Simulation summary

PBEsol predicts that Pb3InPt4La2 (P-4m2) (lattice fixed to that of La2Pt4InSn3) (remark: doubtful) has a density of electronic states g(E) within roughly 0.2 eV on either side of the Fermi level of 0.535 states/eV per atom.